Simulation summary

4H-carborundum, P atom occupying a Si lattice site next to a Cl atom occupying a C lattice site, polytype: 4H, defect charge: -1, total spin: 1/2, C site: hexagonal, Si site: quasi-cubic, approx. defect point group: C1
functional: HSE06
summed spin population Σρ(C): 0.29 electrons
summed spin population Σρ(Cl): 0.02 electrons
summed spin population Σρ(P): 0.00 electrons
summed spin population Σρ(Si): 0.68 electrons